DFT results

Formula	Case	Method	Remark	Quadrupole coupling constant eQV_zz/h for titanium-47 [MHz]
rutile (TiO2)	O vacancy, charge +1, spin 1/2, about Cs symmetry, nucleus: Ti with 5 O at 1.75 to 1.98 Å, 2.84 Å from the atom with the most spin	r2SCAN on HSE06 geometries	not checked against measurements; the defect's images may have set the spin's place; its structure isn't quite that of the measured centre	49.5